crystal  space group  method  direction-averaged optical dielectric constant  n_avg (long-wavelength limit, mean over directions)
In₂Li₂SSe₄Zn  Cm, No. 8  r²SCAN  5.529  2.351